First-principles data

Calculations on a freestanding nanosheet of polar Pmn2_1-phase HfO2 with (110) faces and 5 cation layers (Miller indices refer to a 3.4 × 5.1 × 3.8 Å cell, 2 O per 47 Å² cell on each surface replaced by 2 F each) with r²SCAN+rVV10 (remark: not checked against measurements) yield a layer-averaged cation Bader charge (cation layer 1 from the surface, mean of top and bottom) of 2.69 e, a layer-averaged cation Bader charge (cation layer 2 from the surface, mean of top and bottom) of 2.66 e and a layer-averaged cation Bader charge (cation layer 3 from the surface, mean of top and bottom) of 2.66 e.